At the HISS level, BeGaB (F-43m, no. 216) (remark: doubtful) shows a calculated smallest valence-to-conduction band gap at the same k-point of 1.892 eV.
According to optB88-vdW, InAl<sub>3</sub>P<sub>3</sub>As (P3m1, no. 156) (on the lattice of InGa3P3As) has a calculated smallest valence-to-conduction band gap at the same k-point of 1.650 eV.